formula	case	theory	remark	result
oxidation of the Si–H bond in the silicon cluster model Si(SiH3)(OH)2–H by peracetic acid in water	3 further explicit waters, etchant at 1 mol/L, multistep oxidation	ωB97M-V/C-PCM//B3LYP-D4	this method missed its lab check; in ωB97M-V/SMD it lies below a neighboring minimum, so is no barrier from that side	relative Gibbs energy of TS2 (hydrogen transfer, 25 °C, separated reactants as zero) 53.0 kJ/mol
aqueous cleavage of the Ti-N bond of Ti(NH2)3-NHTi(NH2)3 (a cluster model of a nitrogen-rich nitride of Ti) by F⁻	3 further explicit waters, etchant at 1 mol/L, a path on which the metal first binds the new group	ωB97M-V/C-PCM//B3LYP-D4	this method missed its lab check; no saddle was found, so a constrained structure stands in for it; includes the metal's uptake of water; the metal may hold too few waters; forms with a further bridge, which can be much lower, were left out	ΔG‡(TS2) with respect to the separated reactants for Ti–N bond scission at 25 °C -230.8 kJ/mol
aqueous GeH2(SiH3)-OH + HF reaction (Ge–O cleavage, SiGe cluster model)	3 further explicit waters, etchant at 1 mol/L, associative path	DLPNO-CCSD(T)/CBS//B3LYP-D4 plus ωB97M-V/SMD solvation	this method missed its lab check; no saddle was found, so a constrained structure stands in for it	ΔG‡(TS2) with respect to the separated reactants for Ge–O bond scission at 25 °C 17.0 kJ/mol
rupture of the Hf–O linkage of HfF3–OSi(OH)3 (a molecular model of hafnium silicate) on reaction with HF in water	3 further explicit waters, etchant at 1 mol/L, a path on which the metal first binds the new group	LC-ωPBE-D3(BJ)/SMD//B3LYP-D4	this method missed its lab check; in ωB97M-V/SMD it lies below a neighboring minimum, so is no barrier from that side; includes the metal's uptake of water; the metal may hold too few waters; forms with a further bridge, which can be much lower, were left out	relative Gibbs energy of TS2 (hydrogen transfer, 25 °C, separated reactants as zero) -39.7 kJ/mol; G_rel of the 3rd TS (H transfer, T = 25 °C, zero at separated reactants) -78.5 kJ/mol
Ga-P bond oxidation in an aqueous medium with Br2 as the oxidizing agent (GaP represented by a Ga(OH)2(H2O)-PH2 cluster)	3 further explicit waters, etchant at 1 mol/L, multistep oxidation	PBE0-D3(BJ)/SMD//B3LYP-D4	this method missed its lab check; no saddle was found, so a constrained structure stands in for it; includes the metal's uptake of water; the metal may hold too few waters	relative free energy of TS2 at 25 °C (P-Br bond formation, separated reactants taken as zero) -148.1 kJ/mol
aqueous SiH2(OH)-Ge(SiH3)3 + HF reaction (Si–Ge cleavage, SiGe cluster model)	3 further explicit waters, etchant at 1 mol/L, associative path	LC-ωPBE-D3(BJ)/SMD//B3LYP-D4	this method missed its lab check; in ωB97M-V/SMD it lies below a neighboring minimum, so is no barrier from that side; the vibrations don't confirm a saddle	ΔG‡(TS2) with respect to the separated reactants for Si–Ge bond scission at 25 °C 65.5 kJ/mol
breaking of the boron–oxygen bond of B(OH)2–OSi(OH)3, a molecular model of borosilicate glass, by solvent water with the aid of H3PO4	3 further explicit waters, etchant at 1 mol/L, associative path	PBE0-D3(BJ)/SMD//B3LYP-D4	this method missed its lab check; in ωB97M-V/SMD it lies below a neighboring minimum, so is no barrier from that side	Gibbs energy ΔG at 25 °C of transition state 2 (2 hydrogen transfers) referenced to infinitely separated reactants 45.2 kJ/mol; TS3 free energy vs. free reactants (B-O bond rupture, 25 °C) 50.5 kJ/mol
the aqueous cleavage of the Ge-H bond of Ge(GeH3)2F-H (a cluster model of germanium) by OH⁻	3 further explicit waters, etchant at 1 mol/L, associative path	r2SCAN-D4/SMD//B3LYP-D4	this method missed its lab check; no saddle was found, so a constrained structure stands in for it	ΔG‡(TS2) with respect to the separated reactants for Ge–H bond scission at 25 °C 86.2 kJ/mol
the aqueous cleavage of the Ga-O bond of Ga(OH)2(H2O)-OGa(OH)2(H2O) (a cluster model of Ga2O3) by oxalic acid	3 further explicit waters, etchant at 1 mol/L, a path on which the metal first binds the new group	ωB97M-V/C-PCM//B3LYP-D4	this method missed its lab check; no saddle was found, so a constrained structure stands in for it; includes the metal's uptake of water; the metal may hold too few waters; forms with a further bridge, which can be much lower, were left out	relative free energy of TS2 at 25 °C (Ga-O bond formation, separated reactants taken as zero) 5.7 kJ/mol
the aqueous cleavage of the Si-N bond of Si(NH2)2F-NH2 (a cluster model of silicon nitride) by acid hydrolysis with H3O⁺	3 further explicit waters, etchant at 1 mol/L, associative path	ωB97M-V/C-PCM//B3LYP-D4	this method missed its lab check; in ωB97M-V/SMD it lies below a neighboring minimum, so is no barrier from that side	relative Gibbs energy of TS2 (hydrogen transfer, 25 °C, separated reactants as zero) -19.5 kJ/mol; Gibbs energy ΔG of transition state 3 (involving 2 hydrogen transfers) at 25 °C referenced to the reactants at infinite separation -20.3 kJ/mol
Si–Si bond cleavage by aqueous HF2⁻ at the (111)-like SiF-Si corner site of the H-terminated Si10 cage cluster	3 further explicit waters, etchant at 1 mol/L, associative path	r2SCAN-D4/SMD//B3LYP-D4	this method missed its lab check; no saddle was found, so a constrained structure stands in for it	Gibbs energy change from the separated reactants to transition state 2 (Si–Si bond scission) at 25 °C 80.7 kJ/mol
aqueous oxidation of the Si-Sb bond of SiH2(OH)-SbH2 (a cluster model of antimony-doped silicon) by peracetic acid	3 further explicit waters, etchant at 1 mol/L, multistep oxidation	r2SCAN-D4/SMD//B3LYP-D4	this method missed its lab check; in ωB97M-V/SMD it lies below a neighboring minimum, so is no barrier from that side	relative Gibbs energy of TS2 (hydrogen transfer, 25 °C, separated reactants as zero) -230.5 kJ/mol
H2PO4⁻-assisted hydrolysis of the Si–O bond in Si(OSiH3)(OH)2-OSiH3 (SiO2 cluster model) in aqueous solution	3 further explicit waters, etchant at 1 mol/L, associative path	r2SCAN-D4/SMD//B3LYP-D4	this method missed its lab check; in ωB97M-V/SMD it lies below a neighboring minimum, so is no barrier from that side	relative Gibbs energy of TS2 (hydrogen transfer, 25 °C, separated reactants as zero) 44.1 kJ/mol
the aqueous oxidation of the Ge-Si bond of GeH(GeH3)2-SiH3 (a cluster model of SiGe) by HO2⁻	3 further explicit waters, etchant at 1 mol/L, multistep oxidation	LC-ωPBE-D3(BJ)/SMD//B3LYP-D4	this method missed its lab check; the vibrations don't confirm a saddle	ΔG‡(TS2) with respect to the separated reactants for Ge–Si bond scission at 25 °C 67.4 kJ/mol
the aqueous oxidation of the Ga-As bond of GaCl2(H2O)-AsH2 (a cluster model of GaAs) by H2O2	3 further explicit waters, etchant at 1 mol/L, multistep oxidation	ωB97M-V/C-PCM//B3LYP-D4	this method missed its lab check; in ωB97M-V/SMD it lies below a neighboring minimum, so is no barrier from that side; includes the metal's uptake of water; the metal may hold too few waters	ΔG‡(TS2) with respect to the separated reactants for Ga–As bond scission at 25 °C -267.5 kJ/mol
aqueous cleavage of the Si-O bond of SiF3-OSO2OH (a cluster model of SiO2 in sulfuric acid) by acid hydrolysis with H3O⁺	3 further explicit waters, etchant at 1 mol/L, associative path	PBE0-D3(BJ)/SMD//B3LYP-D4	this method missed its lab check; no saddle was found, so a constrained structure stands in for it; probably too high, as the hydronium must stay beside the bond	relative free energy of TS2 at 25 °C (Si-O bond formation, separated reactants taken as zero) 19.9 kJ/mol
the aqueous cleavage of the Si-Si bond of SiF-Si at a corner of a ten-atom cage cut from silicon and capped with H, as on a (111) face (a cluster model of silicon) by F⁻	3 further explicit waters, etchant at 1 mol/L, associative path	ωB97M-V/SMD//B3LYP-D4	this method missed its lab check; no saddle was found, so a constrained structure stands in for it	Gibbs energy change from the separated reactants to transition state 2 (Si–Si bond scission) at 25 °C 63.5 kJ/mol; Gibbs energy ΔG of transition state 3 (silicon–oxygen bond formation) at 25 °C with respect to the reactants at infinite separation 69.8 kJ/mol
reaction of Si(OH)2F–OSiH3 (model compound for SiO2) with H3PO4 and the H3O⁺ ion that cleaves the Si–O linkage in water	3 further explicit waters, etchant at 1 mol/L, its parts already together, associative path	ωB97M-V/C-PCM//B3LYP-D4	this method missed its lab check; in ωB97M-V/SMD it lies below a neighboring minimum, so is no barrier from that side	Gibbs energy ΔG at 25 °C of transition state 2 (2 hydrogen transfers) referenced to infinitely separated reactants 64.4 kJ/mol; TS3 free energy vs. free reactants (Si-O bond rupture, 25 °C) 61.6 kJ/mol
the aqueous cleavage of the Si-Si bond of Si(SiH3)2F-SiH3 (a cluster model of silicon) by OH⁻	3 further explicit waters, etchant at 1 mol/L, associative path	ωB97M-V/C-PCM//B3LYP-D4	this method missed its lab check; no saddle was found, so a constrained structure stands in for it	Gibbs energy change from the separated reactants to transition state 2 (Si–Si bond scission) at 25 °C 3.6 kJ/mol
aqueous HF/acetic acid etch step that breaks the Si-O bond of the SiO2 model cluster Si(OSiH3)2F-OSiH3	3 further explicit waters, etchant at 1 mol/L, its parts already together, associative path	LC-ωPBE-D3(BJ)/SMD//B3LYP-D4	this method missed its lab check; in ωB97M-V/SMD it lies below a neighboring minimum, so is no barrier from that side	relative Gibbs energy of TS2 (hydrogen transfer, 25 °C, separated reactants as zero) 36.3 kJ/mol; TS3 free energy vs. free reactants (Si-O bond rupture, 25 °C) 46.2 kJ/mol
H2SO4-aided aqueous reaction of water with the SiO2 model cluster SiF3-OSiH3 that breaks the Si–O bond	3 further explicit waters, etchant at 1 mol/L, its parts already together, associative path	r2SCAN-D4/SMD//B3LYP-D4	this method missed its lab check; in ωB97M-V/SMD it lies below a neighboring minimum, so is no barrier from that side	relative Gibbs energy of TS2 (hydrogen transfer, 25 °C, separated reactants as zero) 25.5 kJ/mol
the aqueous cleavage of the Si-N bond of Si(NH2)2F-NHSiH3 (a cluster model of silicon nitride) by acid hydrolysis with H3O⁺	4 further explicit waters, etchant at 1 mol/L, associative path	r2SCAN-D4/SMD//B3LYP-D4	this method missed its lab check; in ωB97M-V/SMD it lies below a neighboring minimum, so is no barrier from that side	relative Gibbs energy of TS2 (hydrogen transfer, 25 °C, separated reactants as zero) -31.7 kJ/mol
the aqueous cleavage of the Si-N bond of SiF-NH at a corner of the cage Si4(NH)6, whose other corners bear H (a cluster model of silicon nitride) by H3PO4	3 further explicit waters, etchant at 1 mol/L, associative path	ωB97M-V/SMD//B3LYP-D4	this method missed its lab check; in ωB97M-V/SMD it lies below a neighboring minimum, so is no barrier from that side	ΔG‡(TS2) with respect to the separated reactants for Si–N bond scission at 25 °C -25.8 kJ/mol
the aqueous cleavage of the Si-O bond of SiF3-OSO2OH (a cluster model of SiO2 in sulfuric acid) by HF	3 further explicit waters, etchant at 1 mol/L, associative path	ωB97M-V/SMD//B3LYP-D4	this method missed its lab check; no saddle was found, so a constrained structure stands in for it	Gibbs free energy ΔG at 25 °C of the second transition state, in which the Si–O bond breaks and H is transferred, referenced to infinitely separated reactants -52.1 kJ/mol